DFT results

| Crystal | System | Method | Remark | Result |
|---|---|---|---|---|
| Ti substituting for Si at the (211) twin boundary in C11b WSi₂ | one segregated atom for every 0.85 nm² of boundary | DFT-r2SCAN | not checked against measurements | min E_seg vs. substitutional solute in bulk WSi₂ (E_seg < 0: segregation favored) -2.45 eV |
| Sb replacing Si at the coincidence heterointerface of the tetragonal polymorph of WSi₂, (110) face, and the Ti-terminated (111) face of TiN | substituting on the most open Si site, one solute atom per 0.71 nm², matched at 4:9 surface cells, rotated by 0.2°, TiN strained by 1.2% and 0.4% | DFT-r2SCAN | not checked against measurements; an idealized interface, with no sites tried inside the TiN | segregation energy E_seg (zero: solute substituting in bulk WSi₂, negative: bound) -0.78 eV |